First-principles data

DFT (PBEsol) run on Ti2V2CN3 (Imm2, orthorhombic) finished: K0 = 310 GPa
rVV10 run on Sn2TiS6 (C2/m, monoclinic) finished: K0 = 37 GPa
PET-MAD-S 1.6 (machine-learned potential) run on Sc6Zn2Al3In (I4mm, tetragonal) finished: K0 = 73 GPa
PET-OMat-S (machine-learned potential) run on InAl2 (I4/mmm) finished: K0 = 51 GPa
DFT (PBEsol) run on AlNO4 (P21) finished: K0 = 49 GPa
PET-OMat-S (machine-learned potential) run on B2NP (P-4m2, tetragonal) finished: K0 = 225 GPa
DFT (PBEsol) run on SnInSeS (R3m, rhombohedral) finished: K0 = 51 GPa
DFT (PBEsol) run on Ba3ZrSn2O9 (P-3m1, trigonal) finished: K0 = 156 GPa
DFT (PBEsol) run on BiAsO4 (I41/a) finished: K0 = 140 GPa
r2SCAN meta-GGA run on Y2C3N6 (C2/m, monoclinic) finished: K0 = 110 GPa
DFT (PBEsol) run on La2SbSe (P4/mmm) finished: K0 = 66 GPa
DFT (PBEsol) run on RbGaBr3 (C2/m, monoclinic) finished: K0 = 8 GPa